Computed values

AcZn3P3 (space group Pnma) by hybrid DFT (HSE06) → theoretical min. direct gap 0.82 eV
UTiO5 (space group P222_1) by hybrid DFT (HSE06) → theoretical min. direct gap 2.38 eV
Cs2CaH4 (space group I4/mmm) by hybrid DFT (HSE06) → theoretical min. direct gap 4.08 eV
TlBiO2(NO3)2 (space group P2221) by hybrid DFT (HSE06) → theoretical min. direct gap 2.60 eV
Nb2TeSe2O12 (space group C2) by HSE06+D3 → theoretical min. direct gap 4.50 eV, calculated density 4.65 g cm⁻³
MgInCl3 (space group R-3) by hybrid DFT (HSE06) → theoretical min. direct gap 3.86 eV
LiAlSiO4 (space group I2_12_12_1) by DFT (r2SCAN) → theoretical min. direct gap 5.76 eV
Na4V2O7 (space group P2_12_12_1) by hybrid DFT (HSE06) → theoretical min. direct gap 5.38 eV
Rb3BaH5 (space group P-3m1) by DFT (r2SCAN) → theoretical min. direct gap 2.15 eV
CaSnSe2 (space group R-3m) by hybrid DFT (HSE06) → theoretical min. direct gap 1.45 eV
Si2O3Cl2 (space group P321) by hybrid DFT (HSE06) → theoretical min. direct gap 7.26 eV
Rb3MoO4(OH) (space group C2) by hybrid DFT (HSE06) → theoretical min. direct gap 4.76 eV
KAg2TaS4 (space group I-42m) by hybrid DFT (HSE06) → theoretical min. direct gap 2.92 eV
BaCa2Ti2H14 (space group I4/mmm) by DFT (r2SCAN) → theoretical min. direct gap 2.54 eV
Ba2MgC6O6N6 (space group R-3) by DFT (r2SCAN) → theoretical min. direct gap 4.75 eV
Gd2ScC2I (space group P-3m1) by DFT (r2SCAN) → theoretical min. direct gap 0.84 eV
CrVO4-type indium orthophosphate (space group Cmcm) by hybrid DFT (HSE06) → theoretical min. direct gap 4.75 eV
CsBaI3 (space group Cmcm) by hybrid DFT (HSE06) → theoretical min. direct gap 4.81 eV
SrCu2GeSe4 (space group Ama2) by hybrid DFT (HSE06) → theoretical min. direct gap 1.86 eV
AlHF2 (space group P-1) by hybrid DFT (HSE06) → theoretical min. direct gap 6.31 eV
orthorhombic cesium orthomolybdate by DFT (r2SCAN) → theoretical min. direct gap 5.09 eV
La2TiN2S2 (space group I4/mmm), treated as non-magnetic by DFT (r2SCAN) → theoretical min. direct gap 0.68 eV
Cd4SiTe6 (space group Cc) by hybrid DFT (HSE06) → theoretical min. direct gap 1.11 eV
BaLuInSe4 (space group Pnma) by r2SCAN+rVV10 → theoretical min. direct gap 1.80 eV
MgCdP2O7 (space group P2_1/c) by hybrid DFT (HSE06) → theoretical min. direct gap 5.59 eV, calculated density 3.85 g cm⁻³
K2PdAs2 (space group Cmcm) by hybrid DFT (HSE06) → theoretical min. direct gap 1.61 eV
Ba2CdAs2 (space group Pmmn) by hybrid DFT (HSE06) → theoretical min. direct gap 0.99 eV
palladium phosphide sulfide (space group C2/c) by hybrid DFT (HSE06) → theoretical min. direct gap 2.05 eV; vs expt.: PdPS (Pbcn): optical gap = 1.38 eV (single crystal, 298 K, optical transmission)
CdAl2Te4 (space group P-42m) by HSE06+D3 → theoretical min. direct gap 2.36 eV, calculated density 5.23 g cm⁻³, formation energy with respect to competing phases 19 meV atom⁻¹; vs expt.: CdAl2Te4 (tetragonal): density = 5.1 g/cm³ (experimental density)
AcSi2P2N7 (space group Pmn21) by hybrid DFT (HSE06) → theoretical min. direct gap 5.46 eV, theoretical Eg (with SOC) 5.05 eV
ilmenite potassium metaantimonate by hybrid DFT (HSE06) → theoretical min. direct gap 4.56 eV
PbHgF4 (space group Fddd) by hybrid DFT (HSE06) → theoretical min. direct gap 4.12 eV